DFT results

## Sr5Cu12SnSi6Se24 (C2), (010) surface
r2SCAN results
surface energy per unit area: 0.2 J/m2

## ThSb$_3$N (P2$_1$/m)
r2SCAN+rVV10 results
ΔE$_f$: -0.9 eV/atom